compound  system  theory  remark  result
interstitial C near the interface of SiO2 on the polar faces of 4H-SiC (model 3)  5.4 Å into the 4H-SiC from interface 2, the C face, (000-1), of 4H-SiC against SiO2, bonded to 1 C + 2 Si at charge +2, bonded to 4 Si at charge -2  HSE06  one site in one model  net spin moment (charge state 0) 2 μB; length of the C atom's shortest bond, to C (charge state 0) 1.359 Å; intrinsic atomic orbital (IAO) charge of the C atom (charge state 0) -0.62 e; largest Hirshfeld spin of one atom, on C (charge state 0) 0.54 μB
Hf on Si's site near the interface of monoclinic HfO2(001) on amorphous SiO2  1.6 Å into the amorphous SiO2 from interface 2, at a site bonded to 4 O  HSE06  one site in one model  net spin moment (charge state -1) 1 μB; length of the Hf atom's shortest bond, to O (charge state -1) 1.914 Å; intrinsic atomic orbital (IAO) charge of the Hf atom (charge state -1) 1.32 e; largest Hirshfeld spin of one atom, on Hf (charge state -1) 0.55 μB